| Formula | Theory | Elastic constant C33 [GPa] | Elastic constant C44 [GPa] | Elastic constant C66 [GPa] |
|---|---|---|---|---|
| ilmenite-type magnesium titanium trioxide | vdW-DF3-opt2 | 266 | 81.0 | 94.4 |